compound; symmetry; system; theory; remark; solution enthalpy at the solid solubility limit [eV]; solute misfit volume [Å³ per solute atom]
Mn6Ge2B; P-62m; dilute Ag solute; DFT-r2SCAN; it replaces Mn; 1.22; 6.3
Ti2Ag intermetallic; I4/mmm; dilute Cu dopant; DFT-r2SCAN; it replaces Ag; 0.24; -5.3